| Compound | Symmetry | Case | Theory | Remark | Result |
|---|---|---|---|---|---|
| Au$_{6}$InSb | P$\bar{6}$m2, no. 187 | - | r²SCAN | doubtful: it relaxed to a cell whose proportions differ from the given one's by over 8% | highest zone-center phonon frequency of the computed cell 153.5 1/cm |
| V$_{3}$Pd$_{2}$ | I4/mmm, no. 139 | neutral C$_{i}$ defect, pure-element reservoirs, 25-atom supercell | r2SCAN+D3(BJ)-ATM | - | formation enthalpy -0.3 eV |
| rutile-type CaCl$_{2}$(101) slab | - | 13.9 Å thin film | HSE | - | conduction band minimum below the vacuum level 1.8 eV |
| BaSr2Te2S | C2/c | - | MACE-MPA-0 (machine-learned potential) | - | K$_{0}$ 36 GPa |
| Pt$_{2}$NiCu$_{3}$(100) slab | C2/m, no. 12 | 11.7 Å thin film | HSE | - | calculated bandgap energy 0.0 eV |
| Ag$_{2}$Cr$_{2}$SiS$_{6}$(010) slab | C2/m, no. 12 | 10.2 Å thin film | r2SCAN+rVV10 | not the ground state | magnetic moment per atom 0.5 μB/atom |
| Ti$_{2}$Ir(100) slab | I4/mmm, no. 139 | 4.6 Å thin film | r²SCAN | - | density of states within about 0.2 eV of the Fermi energy 1.279 states/eV per atom |
| Sr$_{2}$IrO$_{3}$(100) slab | Immm, no. 71 | 5.5 Å thin film | HSE | doubtful: it includes the strain energy of another functional's geometry | γ$_{surf}$ 1.4 J m⁻² |
| AgHg$_{2}$InS$_{4}$(010) slab | Cm, no. 8 | 10.3 Å thin film | r2SCAN+D3(BJ)+SOC | doubtful: it includes the strain energy of another functional's geometry | γ$_{surf}$ 0.4 J m⁻² |
| ZrIrGa5 | P4/mmm | Hf substituting for Zr, 1 in 4 | GGA-PBEsol | - | lattice parameter along the a axis 4.209 angstrom; lattice constant c 6.636 angstrom; ⟨d$_{NN}$⟩ (dopant site, 14-fold coordination) 2.957 angstrom; change in average atomic volume -0.167 % |
| FeCo$_{2}$Al$_{3}$(101) slab | P4/mmm, no. 123 | 10.7 Å thin film | HSE | - | calculated bandgap energy 0.0 eV |
| CsRbSn$_{2}$Bi$_{2}$ | Cm, no. 8 | - | r²SCAN | - | avg. distance from Cs to its 16 NNs 4.362 angstrom; avg. distance from Rb to its 16 NNs 4.360 angstrom |
| Zn$_{6}$InGa$_{8}$(0001) slab | R$\bar{3}$, no. 148 | 9.4 Å thin film | r²SCAN | - | work function 4.1 eV |
| Fe3Pt2Ni2 | P-1 | - | r²SCAN | - | volume 13 Å3/atom |
| K$_{2}$AgAuTe$_{2}$(11$\bar{2}$0) slab | P$\bar{6}$m2, no. 187 | 7.0 Å thin film | r2SCAN+D4+SOC | doubtful: it includes the strain energy of another functional's geometry | γ$_{surf}$ 0.4 J m⁻² |
| Au$_{4}$In$_{2}$SnSb(100) slab | I4/mmm, no. 139 | 5.6 Å thin film | GGA-PBEsol | doubtful | density of states within about 0.2 eV of the Fermi energy 0.373 states/eV per atom |
| TiRh3 | Pm-3m | Cr substituting for Ti, 1 in 8 | r²SCAN | - | lattice parameter along the a axis 3.815 angstrom; ⟨d$_{NN}$⟩ (dopant site, 12-fold coordination) 2.658 angstrom; change in average atomic volume -0.758 % |
| CsRbTeF$_{6}$ | P3, no. 143 | neutral Li$_{i}$ defect, periodic cell with 27 atoms | r²SCAN | - | calculated width of the largest electronic gap close to E$_{F}$ 2.467 eV; calculated energy of the lowest unoccupied state relative to the highest occupied state 1.172 eV |
| Ga$_{4}$Al$_{2}$P$_{3}$As$_{3}$ | Pm, no. 6 | neutral P$_{i}$ defect, periodic cell with 24 atoms | HSE | - | calculated width of the largest electronic gap close to E$_{F}$ 0.890 eV; calculated energy of the lowest unoccupied state relative to the highest occupied state 0.000 eV |
| CuAl$_{2}$O$_{4}$ spinel | - | Re$_{Al}$ defect, 1 out of 8 | GGA-PBEsol | doubtful | ΔE$_{sub}$ 4.0 eV |
| YbAl$_{2}$Si$_{2}$(11$\bar{2}$0) slab | P$\bar{3}$m1, no. 164 | 8.3 Å thin film | HSE | doubtful | conduction band minimum below the vacuum level 3.5 eV |
| Ta6W5Ru | Immm | neutral Ru-on-W antisite (site 3 of 3), 24-atom cell, from the pure elements | r²SCAN | - | formation enthalpy -1.0 eV |
| CuGe$_{2}$P$_{3}$ | Cc, no. 9 | - | GGA-PBEsol | - | lowest optical-branch frequency at the BZ center (negative for an imaginary mode) 75.09 1/cm |
| half-Heusler MgPdSb(110) slab | - | 15.5 Å thin film | DFT-LDA | doubtful: it includes the strain energy of another functional's geometry | γ$_{surf}$ 1.1 J m⁻² |
| FrK$_{2}$NbO$_{4}$(100) slab | I$\bar{4}$2m, no. 121 | 13.0 Å thin film | r²SCAN | - | ionization potential 5.6 eV |
| Sb$_{2}$Se$_{2}$Te | R3m, no. 160 | Re$_{Sb}$ defect (next to 6 Se), 1 out of 14 | r²SCAN | - | total magnetization of the cell 2 Bohr magnetons; largest local spin magnetic moment μ$_{spin}$ 1.283 Bohr magnetons |
| In$_{4}$NAs$_{3}$ | P$\bar{4}$m2, no. 115 | neutral N$_{i}$ defect, periodic cell with 32 atoms | BEEF-vdW | - | total magnetization of the cell 0.917 Bohr magnetons; largest local spin magnetic moment μ$_{spin}$ 0.230 Bohr magnetons |
| Y$_{2}$CuO$_{4}$ | Cmce, no. 64 | - | r²SCAN | - | volume 12 Å3/atom |
| MgHf$_{2}$Ga$_{9}$ | P4/mmm, no. 123 | Zr$_{Hf}$ defect, 1 out of 8 | HSE | doubtful: it includes the strain energy of another functional's geometry | ΔE$_{sub}$ -0.5 eV |
| Ba$_{2}$SnBi$_{2}$(100) slab | P4/mbm, no. 127 | 12.6 Å thin film | GGA-PBEsol | doubtful: the reference from which the result counts may be unsound | γ$_{surf}$ 0.5 J m⁻² |
| Mo3Ni | Pm-3n | Pd substituting for Ni, 1 in 8 | HSE | - | density of states within about 0.4 eV of the Fermi energy 0.751 states/eV per atom |
| monoclinic Rb3KZn2Ge2 | Pm | neutral H in an interstitial position, 32-atom supercell | DD-r2SCANH | - | calculated width of the largest electronic gap close to E$_{F}$ 0.559 eV; largest local spin magnetic moment μ$_{spin}$ 0.028 Bohr magnetons |